Calculated properties

Compound & Space group & System & Theory & Remark & Result \\
\hline
francium nickel chloride Fr$_{2}$NiCl$_{6}$ & #225 & (110)-oriented surface, 10.9 Å film & hybrid DFT (HSE06) & - & surface energy per unit area 0.10 J/m² \\
intermetallic TiV$_{2}$Mn & #71 & neutral Ti antisite on the vanadium site (Ti$_{\mathrm{V}}$), 36-atom cell, from the pure elements & PET-OMat-S (machine-learned potential) & - & defect formation enthalpy ΔH$_{f}$ 0.17 eV \\
YSc2Al & P4/mmm & neutral Al-on-Sc antisite, 32-atom cell & DFT-PBEsol & - & mean density of states in a window of roughly ±0.4 eV centred on E$_{F}$ 1.137 states/eV per atom \\
intermetallic La$_{2}$Ni$_{2}$Au (100) & #65 & 7.8 Å film & MGGAC & - & vacuum work function 3.23 eV \\
β-GaSe & #194 & B at the Se position (B$_{\mathrm{Se}}$), 1 in 16 & HSE06+D3(BJ) & doubtful: it includes the strain energy of another functional's geometry & substitution energy 4.73 eV \\
nickel silver silicide Ni$_{2}$AgSi & #123 & (110)-oriented surface, 7.7 Å film & DFT (r2SCAN) & - & mean nearest-neighbor separation 2.389 Å; film thickness (nucleus to nucleus) 5.959 Å; minimum distance between any two atoms 2.241 Å \\
intermetallic V$_{11}$Pt (001) & #71 & 6.2 Å film & hybrid DFT (HSE06) & - & mean density of states in a window of roughly ±0.2 eV centred on E$_{F}$ 0.962 states/eV per atom \\
calcium ruthenium cobalt boride Ca$_{2}$Ru$_{3}$CoB$_{4}$ & #115 & C at the B position (C$_{\mathrm{B}}$) (next to 4 Ru), 1 in 16 & DFT (r2SCAN) & - & mean density of states in a window of roughly ±0.4 eV centred on E$_{F}$ 0.425 states/eV per atom \\
vanadium selenide V$_{5}$Se$_{4}$ & #87 & - & DFT (r2SCAN) & - & mean atomic volume 15.9 A^3/atom \\
intermetallic Ru$_{2}$CoNiAl$_{4}$ (100) & #139 & 6.2 Å film & DFT-PBEsol & - & surface energy per unit area 2.31 J/m² \\
KRuTeO$_{6}$ & #149 & - & DFT-PBEsol & not the ground state & wavenumber of the lowest-lying optical phonon at the Brillouin zone centre (negative if imaginary) 101.7 cm-1 \\
CaCu5-type YbNi$_{5}$ & - & Pt at the Ni position (Pt$_{\mathrm{Ni}}$) (8-fold site), 1 in 30 & PET-OMat-S (machine-learned potential) & - & substitution energy -0.74 eV \\
Ge$_{2}$Bi$_{2}$S$_{2}$Te$_{3}$ & #160 & neutral vacancy on the Te sublattice (V$_{\mathrm{Te}}$) (next to 6 Bi), 36-atom cell & r²SCAN+rVV10 & - & mean outward displacement of first-shell atoms from the defect site -0.153 Å; largest host-atom relaxation distance 0.265 Å \\
Ti2Ru4PtAl3 & R3m & - & DFT (r2SCAN) & - & unit-cell edge length a 4.281 Å; c 26.18 Å; ρ 9.302 g/cm³; mean nearest-neighbor separation 2.575 Å; minimum distance between any two atoms 2.522 Å \\
Ta2SnSe4 & Imm2 & (100) surface, 5.1 Å film & DFT-PBEsol & - & vacuum work function 4.56 eV \\
Zr4CN3 & P4/mmm & B substituting for C, 1 in 4 & DFT-PBEsol & - & mean density of states in a window of roughly ±0.4 eV centred on E$_{F}$ 0.294 states/eV per atom \\
intermetallic MgTiZn$_{6}$ & #123 & neutral Mg antisite on the Ti site (Mg$_{\mathrm{Ti}}$), 32-atom cell & DFT (r2SCAN) & - & mean density of states in a window of roughly ±0.4 eV centred on E$_{F}$ 0.424 states/eV per atom \\
Co4Pt3Ni & Immm & (010) surface, 9.3 Å film & hybrid DFT (HSE06) & - & calculated energy gap 0.00 eV \\
intermetallic Zr$_{2}$TaFe & - & thin (110)-oriented layer, about 9 Å thick, with Ru for the outermost Fe & DFT-PBEsol & - & vacuum work function 4.10 eV \\
intermetallic WFe$_{4}$Zn & #216 & - & AM05 & - & mean density of states in a window of roughly ±0.4 eV centred on E$_{F}$ 0.904 states/eV per atom; spin polarization ratio near the Fermi energy -7.04 %; largest local spin magnetic moment μ$_{spin}$ 1.770 μB \\
AlB2-type TiB$_{2}$ & - & O at the B position (O$_{\mathrm{B}}$), 1 in 16 & DFT (r2SCAN) & - & unit-cell edge length a 3.041 Å; c 3.237 Å; average distance from the dopant site to its 3 nearest neighbors 1.784 Å; atomic volume change ΔΩ/Ω$_{0}$ 1.841 % \\
intermetallic NbFe$_{2}$Pd$_{9}$ & #123 & neutral vacancy on the Pd sublattice (V$_{\mathrm{Pd}}$) (site 1 of 4), 48-atom cell, from the pure elements & DFT (r2SCAN) & not the ground state; doubtful: it includes the strain energy of another functional's geometry & defect formation enthalpy ΔH$_{f}$ 1.65 eV \\
intermetallic CoPtNi$_{2}$ (100) & #139 & 7.2 Å film & DFT-PBEsol & - & net spin moment 0.94 μB per atom \\
intermetallic Hf$_{5}$CoZn$_{4}$ (110) & #123 & 9.1 Å film & DFT-PBEsol & - & surface energy per unit area 1.95 J/m² \\
Y$_{2}$Pd$_{6}$PS$_{7}$ & #146 & far pair & OFR2 & - & mean density of states in a window of roughly ±0.4 eV centred on E$_{F}$ 0.250 states/eV per atom \\
HfTiAsP & #187 & Zr at the Hf position (Zr$_{\mathrm{Hf}}$), 1 in 8 & hybrid DFT (HSE06) & - & mean density of states in a window of roughly ±0.4 eV centred on E$_{F}$ 0.263 states/eV per atom \\
perovskite CaSnO$_{3}$ (100) & - & 8.5 Å film & DFT (LDA) & - & CBM depth below vacuum 5.13 eV \\
BaUSi2O8 & Cmcm & Sb substituting for Si, 1 in 4 & PBEsol+U & - & M$_{tot}$ per cell 1 μB; largest local spin magnetic moment μ$_{spin}$ 0.184 μB \\
hafnium platinum phosphide Hf$_{6}$PtP$_{2}$ & #189 & (10-10)-oriented surface, 12.7 Å film & DFT (r2SCAN) & - & mean density of states in a window of roughly ±0.2 eV centred on E$_{F}$ 0.796 states/eV per atom \\
HfPdCuGa & F-43m & Mo substituting for Hf, 1 in 8 & DFT-PBEsol & - & substitution energy 2.17 eV \\
Nb2W2Mo & Fmm2 & (110) surface, 6.5 Å film & PET-OMat-S (machine-learned potential) & - & surface energy per unit area 2.90 J/m² \\
intermetallic ZrCd & #129 & - & HISS & - & mean density of states in a window of roughly ±0.2 eV centred on E$_{F}$ 0.585 states/eV per atom; mean Fermi speed 4.699 10⁵ m/s \\